Simulation summary

Crystal  Symmetry  experimental value  Theory  Remark  Result
defect chalcopyrite CdAl2Te4  I-4  -  HSE06  -  computed minimum direct energy gap 2.58 eV; computed band gap with SOC 2.28 eV; computed smallest same-k valence-to-conduction gap with SOC 2.28 eV
hexagonal YH3  P-3c1  band gap 2.45 eV  GW (G0W0 from HSE06)  -  computed minimum direct energy gap 1.18 eV; quasiparticle renormalization factor Z at the VBM 0.80; Z_CBM 0.82
CsCaPSe4  P21/m  -  HSE06  -  computed minimum direct energy gap 2.68 eV; computed band gap with SOC 2.56 eV
orthorhombic Ba5As4  Cmce  -  HSE06  -  computed minimum direct energy gap 1.50 eV; computed band gap with SOC 1.14 eV
CsClF2  Pnnm  -  r²SCAN  -  computed minimum direct energy gap 4.37 eV
CsGaSe2-mC64  -  -  HSE06  -  computed minimum direct energy gap 2.98 eV; computed band gap with SOC 2.96 eV
tetragonal NaBa2CeF8  I-4m2  -  HSE06  -  computed minimum direct energy gap 4.70 eV
triclinic C9H10Cl2N2  P-1  -  HSE06  -  computed minimum direct energy gap 3.23 eV; computed band gap with SOC 3.23 eV
rhombohedral Cd3MnCl8  R-3m  -  HSE06  -  computed minimum direct energy gap 4.32 eV
monoclinic Ca2Bi10O17  Cm  -  HSE06  -  computed minimum direct energy gap 2.14 eV; computed band gap with SOC 2.09 eV; computed smallest same-k valence-to-conduction gap with SOC 2.11 eV
triclinic C6H15Cu6NS5  P-1  -  HSE06  -  computed minimum direct energy gap 2.62 eV; computed band gap with SOC 2.50 eV
triclinic Cs4PdAs2S8  P-1  -  HSE06  -  computed minimum direct energy gap 3.03 eV; computed band gap with SOC 2.96 eV
monoclinic Li6CoV(CO3)2(PO4)2  Pm  -  r2SCAN+U  -  computed minimum direct energy gap 1.38 eV
orthorhombic Zn4MnSe4S  Imm2  -  HSE06  -  computed minimum direct energy gap 2.69 eV
triclinic UBrCl4  P-1  -  HSE06  -  computed minimum direct energy gap 2.66 eV
monoclinic Rb2CaCdBr6  P21/c  -  HSE06  -  computed minimum direct energy gap 4.60 eV; computed band gap with SOC 4.42 eV; computed smallest same-k valence-to-conduction gap with SOC 4.49 eV
orthorhombic CsTcO4  Pnma  -  HSE06  -  computed minimum direct energy gap 5.13 eV; computed band gap with SOC 5.09 eV
tetragonal RaSeS2  P-421m  -  HSE06  -  computed minimum direct energy gap 2.32 eV; computed band gap with SOC 2.28 eV; computed smallest same-k valence-to-conduction gap with SOC 2.28 eV
Fr2Ag2ZrSe4  C222  -  r2SCAN+rVV10  -  computed minimum direct energy gap 2.47 eV; computed band gap with SOC 2.15 eV; computed smallest same-k valence-to-conduction gap with SOC 2.45 eV
RbCaLaCl6  P-31c  -  HSE06  -  computed minimum direct energy gap 6.79 eV; computed band gap with SOC 6.68 eV
triclinic KPuO2(AsO4)  P-1  -  r²SCAN  -  computed minimum direct energy gap 1.55 eV; computed band gap with SOC 1.39 eV
Tb2Ru2O7  Fd-3m  -  HSE06  4f levels left out  computed minimum direct energy gap 1.78 eV
monoclinic CaPmCuSe3  P21/m  -  HSE06  4f levels left out  computed minimum direct energy gap 1.27 eV
NaBa2CeSe4  P2/m  -  r2SCAN+rVV10  -  computed minimum direct energy gap 0.65 eV
triclinic RbS3  P-1  -  HSE06  -  computed minimum direct energy gap 1.50 eV; computed band gap with SOC 1.48 eV
tetragonal RbMg4As2P  P4/mmm  -  r2SCAN+rVV10  -  computed minimum direct energy gap 1.67 eV
triclinic Gd4Hf3O12  P-1  -  HSE06  -  computed minimum direct energy gap 6.06 eV; computed band gap with SOC 6.03 eV
orthorhombic Li2YSbS4  Imma  -  HSE06  -  computed minimum direct energy gap 2.57 eV; computed band gap with SOC 2.10 eV; computed smallest same-k valence-to-conduction gap with SOC 2.56 eV
monoclinic SrHPO3·H2O  P21/c  -  HSE06  -  computed minimum direct energy gap 7.68 eV; computed band gap with SOC 7.65 eV
monoclinic Sr2GdOsO6  C2/m  -  HSE06  -  computed minimum direct energy gap 2.35 eV
monoclinic MnScInTe3  P21/m  -  HSE06  -  computed minimum direct energy gap 1.17 eV; computed band gap with SOC 0.79 eV
monoclinic CaV3O8  C2/m  -  HSE06  -  computed minimum direct energy gap 2.63 eV